[HISS] In2Ga2BNP4 in Cm: computed band gap = 1.04 eV
[HISS] Mg6Pd2Al in P-3m1: computed band gap = 0.00 eV
[mTASK] CoPt4 in I4/mmm: computed band gap = 0.00 eV
[r2SCAN] CdHfN2 in P3m1: computed band gap = 1.45 eV